Computed values

We ran r²SCAN+U on Mg2WMoO6 (space group P21/c, No. 14) and found that its bulk modulus is 192 GPa. We ran r2SCAN on Mg2PaNpO8 (space group Cmmm, No. 65) and found that its mean Bader basin volume (Mg) is 5.0 Å³, its mean Bader basin volume (Pa) is 15.9 Å³, its mean Bader basin volume (Np) is 13.2 Å³ and its mean Bader basin volume (O) is 14.2 Å³. When La3ZnAl3Ge2 (space group P-62m, No. 189) is calculated with r2SCAN, the nearest neighbours (Zn–Al) is 2.76 Å, the nearest neighbours (Al–Ge) is 2.93 Å and the nearest neighbours (La–Zn) is 2.98 Å. We ran r2SCAN on Ni2PtGe (space group I4/mcm, No. 140) and found that its shear modulus is 71.3 GPa, its Young's modulus is 192 GPa, its Poisson ratio is 0.35, its density is 12.7 g/cm³, its hydrostatic bulk modulus is 208 GPa and its universal anisotropy index is 0.61. We ran r2SCAN on La5Ga2Bi (space group I4/mcm) and found that its shear modulus is 22.1 GPa, its Young's modulus is 56.4 GPa, its Poisson ratio is 0.27, its density is 6.80 g/cm³, its hydrostatic bulk modulus is 41.6 GPa and its universal anisotropy index is 0.42. We ran r²SCAN+rVV10 on C4H6N2O4 (space group P-1) and found that its energy above hull is 151 meV/atom, its cohesive energy is 4.75 eV/atom and its density is 1.77 g/cm³. We ran r²SCAN+rVV10 on C9H19BN4O5 (space group Cc, No. 9) and found that its electrons per atom (filled shells, C 2p) is 2.7, its band centre from the valence band top (filled shells, C 2p) is -5.76 eV, its electrons per atom (filled shells, H 1s) is 0.6, its band centre from the valence band top (filled shells, H 1s) is -5.95 eV, its electrons per atom (filled shells, B 2p) is 1.0 and its band centre from the valence band top (filled shells, B 2p) is -6.33 eV. We ran r²SCAN + spin-orbit coupling on Ca2SiO4 (space group P21/c, No. 14) and found that its valence spin splitting is 0.00 meV, its valence spin splitting coefficient α is 0.00 eV Å, its conduction spin splitting is 0.00 meV and its conduction spin splitting coefficient α is 0.00 eV Å. When Ti2CrNi9 (space group P4/mmm) is calculated with r2SCAN, the plasma frequency is 2.52 eV, the rms Fermi velocity is 1.81 ×10⁵ m/s, the resistivity times mean free path is 23.0 ×10⁻¹⁶ Ω m², the lowest plasma frequency is 2.06 eV, the highest plasma frequency is 2.72 eV and the resistivity times mean free path along best axis is 18.5 ×10⁻¹⁶ Ω m². We ran r2SCAN on Ba5Re3O15F (space group P63cm) and found that its gap slope with pressure is 12.4 meV/GPa, its theoretical gap slope with log volume is -0.76 eV, its theoretical least direct gap slope with log volume is -0.76 eV and its hydrostatic bulk modulus is 61.1 GPa. When spinel Dy2CdS4 is calculated with HSE06 (remark: 4f levels left out), the theoretical band gap is 2.02 eV. As measured, it has a band gap of 2.5 eV (spinel). We ran r²SCAN+rVV10 on Ca3Ga2Sb4 (space group C2/c, No. 15) and found that its states at Fermi level with spin-orbit coupling is 0.013 per eV per atom. When Sr2Mg (space group P4/mmm, No. 123) is calculated with r2SCAN, the volume is 43.5 Å³ per atom. We ran r2SCAN on Sc3Nb2C4 (space group C2/m, No. 12) and found that its formation energy is -0.66 eV per atom. When CrFe14Ir (space group Cmmm, No. 65) is calculated with r2SCAN, the states at the Fermi level is 0.49 per eV per atom. We ran r2SCAN on palladinite (PdO) and found that its sunlight absorbed by an opaque piece is 63 %, its daylight through a 10 nm film is 33 %, its width of hyperbolic range is 0.00 eV and its mean interband ε2 from 800 to 2500 nm is 1.8. When PdAu2Ga2 (space group C2/m) is calculated with r2SCAN, the elastic constant (C44) is 51.0 GPa, the elastic constant (C55) is 42.3 GPa, the elastic constant (C66) is 39.8 GPa, the elastic constant (C15) is 0.5 GPa, the elastic constant (C25) is -3.0 GPa and the elastic constant (C35) is -0.4 GPa. When HgIn4SnS8 (space group R3m, No. 160) is calculated with HSE06, the theoretical band gap with spin-orbit coupling is 0.00 eV. We ran r2SCAN on CaCoGa6 (space group P4/mmm) and found that its bulk modulus is 81 GPa. When Rb2KNiF6 (space group I4/mmm, No. 139) is calculated with r²SCAN+U, the electrons per atom (filled shells, F 2p) is 5.7 and the band centre from the valence band top (filled shells, F 2p) is -2.53 eV. We ran r2SCAN on Hf6AuAl2 (space group P-62m, No. 189) and found that its formation energy is -0.36 eV per atom. When W2RuB2 (space group Immm, No. 71) is calculated with r2SCAN, the mean Bader charge (W) is 0.91 e, the mean Bader charge (Ru) is -0.48 e and the mean Bader charge (B) is -0.67 e. When Sc2Pt2Au (space group P4/mbm, No. 127) is calculated with r2SCAN, the reflectance (450 nm) is 46 %, the reflectance (550 nm) is 49 %, the reflectance (633 nm) is 56 % and the reflectance (650 nm) is 56 %. We ran r²SCAN+rVV10 on Sr6Au2NS (space group P21/c, No. 14) and found that its formation energy is -0.95 eV per atom. We ran r2SCAN on CaMgS2 (space group P4/mmm, No. 123) and found that its elastic constant (C11) is 130 GPa, its elastic constant (C12) is 42.8 GPa, its elastic constant (C13) is 31.5 GPa, its elastic constant (C33) is 143 GPa, its elastic constant (C44) is 42.6 GPa and its elastic constant (C66) is 55.5 GPa. When BaPtIn2Ge (space group I4mm, No. 107) is calculated with r2SCAN, the mean Bader charge (Ba) is 1.27 e, the mean Bader charge (Pt) is -1.31 e, the mean Bader charge (In) is 0.32 e and the mean Bader charge (Ge) is -0.61 e. When BaMg2Si2 (space group P21/m, No. 11) is calculated with r2SCAN, the formation energy is -0.35 eV per atom. When Ba6Pt2Br3Cl (space group C2/m) is calculated with r²SCAN+rVV10, the resistivity times mean free path along worst axis is 303 ×10⁻¹⁶ Ω m². When Y4C2Te (space group R-3m, No. 166) is calculated with r²SCAN+rVV10, the states at the Fermi level per eV per atom of its element (Y 4d) is 0.60, the states at the Fermi level per eV per atom of its element (C 2p) is 0.075, the states at the Fermi level per eV per atom of its element (Te 5s) is 0.001 and the states at the Fermi level per eV per atom of its element (Te 5p) is 0.058. When Rh6IrPd (space group C2/m) is calculated with r2SCAN, the interband ε2 (0.5 eV) is 241, the interband ε2 (0.75 eV) is 119, the interband ε2 (1 eV) is 75, the interband ε2 (1.25 eV) is 57, the interband ε2 (1.5 eV) is 46 and the interband ε2 (2 eV) is 30. We ran r2SCAN on Nb3Ag2 (space group I4/mmm, No. 139) and found that its states at the Fermi level is 0.67 per eV per atom. We ran r²SCAN+rVV10 on Pr2Br5 (space group P21/m) and found that its mean Bader basin volume (Pr) is 21.9 Å³ and its mean Bader basin volume (Br) is 34.4 Å³.